Computed values

MgPdF6 in P21/c by r2SCAN+rVV10 -> bulk modulus K 34 GPa
CsAuF2 in I4/mcm by HSE -> calculated minimum direct band gap 4.70 eV